According to DFT-r2SCAN, B2AsP [P-4m2] (3 + 3 superlattice) (remark: doubtful) has a mean electronic relative permittivity of 9.028 and a long-wavelength refractive index (mean over directions) of 3.005.
At the DFT-r2SCAN level, ordered In0.25Ga0.5Al0.25Sb [Cm] (remark: doubtful) shows a mean electronic relative permittivity of 13.96 and a long-wavelength refractive index (mean over directions) of 3.736.
At the r2SCAN+D3(BJ) level, Sr2HfSe4 [Pbam] shows a mean electronic relative permittivity of 6.174 and a long-wavelength refractive index (mean over directions) of 2.485.
According to r2SCAN+D3(BJ)-ATM, NaLa2TaS6 [P21/c] has a mean electronic relative permittivity of 7.435 and a long-wavelength refractive index (mean over directions) of 2.727.
According to EV93, BaF6KLa [P3] has a mean electronic relative permittivity of 2.445, a long-wavelength refractive index (mean over directions) of 1.563 and a birefringence (extraordinary less ordinary index) of 0.020.
At the DFT-PBEsol level, CaSe4TeZn4 [Imm2] (remark: doubtful) shows a mean electronic relative permittivity of 7.075 and a long-wavelength refractive index (mean over directions) of 2.660.
According to DFT-PBEsol, Ga5P3Se3 [Pmm2] (remark: doubtful) has a mean electronic relative permittivity of 9.612 and a long-wavelength refractive index (mean over directions) of 3.100.
At the DFT-PBEsol level, Sn2Pt2S7Te [Cm] (remark: doubtful) shows a mean electronic relative permittivity of 10.23 and a long-wavelength refractive index (mean over directions) of 3.199.
At the DFT-PBEsol level, ordered Cd0.4Zn0.6S0.2Se0.8 [R3m] (remark: doubtful) shows a mean electronic relative permittivity of 7.452 and a long-wavelength refractive index (mean over directions) of 2.730.
According to DFT-r2SCAN, AsClI2Mg3 [Pm] has a mean electronic relative permittivity of 3.885 and a long-wavelength refractive index (mean over directions) of 1.971.
According to DFT-PBEsol, CdPb5Se3Te3 [P3m1] (remark: doubtful) has a mean electronic relative permittivity of 24.85 and a long-wavelength refractive index (mean over directions) of 4.985.
According to SOGGA, AsBrSe [R3m] (remark: doubtful) has a mean electronic relative permittivity of 11.59 and a long-wavelength refractive index (mean over directions) of 3.404.